Computed values

gaseous SiH2(SMe2) (name: (dimethyl sulfide)dihydridosilicon) was studied in ωB97M-V without VV10//ωB97X-D3(BJ), where its molecular dipole moment equals 4.66 D.